First-principles data

With HSE06 ΔSCF on r²SCAN geometries, we obtain for a nearest-neighbor Zn<sub>Ga</sub>–F<sub>i</sub> pair in wurtzite GaN (charge 0, atom: N with 1 F at 1.53 Å and 3 Ga at 1.94 to 2.00 Å, 1.5 Å from the defect) (remark: such values missed their lab check) a ΔBE(N 1s) vs. defect-free bulk of 2.26 eV.
With HSE06 ΔSCF on r²SCAN+rVV10 geometries, we obtain for an N atom (in C8H20N2OTa; bonded to C and Ta, and to Hf of the surface) of the adsorbed product of the step O-Ta(NtBu)(NEt2)2* + H2O → O-Ta(NtBu)(NEt2)(OH)* + HNEt2 (earlier: Ta(NtBu)(NEt2)3 binds at O-H and loses NEt2 as HNEt2) on hydroxylated m-HfO<sub>2</sub>(-111) with terminal and bridging OH coverages of 2.3 and 2.3 nm⁻² (coverage 0.76 per nm²) (remark: not checked against measurements; the product may have lower forms) a core-level N 1s binding-energy shift (relative to N bonded to C and Ta in gaseous Ta(NtBu)(NEt2)3) of -0.03 eV.
Calculations on an N atom (in H5N2Si; bonded to H, N and Si; accepting an H bond from N) of the adsorbed product of the step N-SiH2Cl* + N2H4 → N-SiH2(NHNH2)* + HCl (earlier: SiH2Cl2 binds at N-H and loses Cl as HCl) on β-Si<sub>3</sub>N<sub>4</sub> (0001) with surface densities of 6.0 nm⁻² for NH<sub>2</sub> and 6.0 nm⁻² for NH (coverage 0.67 per nm²) with r²SCAN ΔSCF on r²SCAN+rVV10 geometries (remark: not checked against measurements; the product may have lower forms) yield a N 1s binding energy shift relative to N bonded to 2 H and N in gas-phase N<sub>2</sub>H<sub>4</sub> of -2.45 eV, an initial-state N 1s CLS vs. N with 2 H and one N as nearest neighbors in N<sub>2</sub>H<sub>4</sub> vapor of -0.53 eV and a relaxation contribution to the N 1s chemical shift, referenced to nitrogen bonded to 2 H and one N in the free N<sub>2</sub>H<sub>4</sub> molecule of -1.92 eV.